Task: estimate the r2SCAN with HSE06's shift result for amorphous Ge34Te45S21 (remark: a learned potential made the glass; this method failed a lab check: Tauc gap, between like materials).
Answer: calculated E_Tauc 0.661 eV

Q: What does r2SCAN with HSE06's shift give for amorphous Sb23Te77 (remark: a learned potential made the glass; this method failed a lab check: Tauc gap, between like materials)?
A: The calculated E_Tauc is 0.393 eV.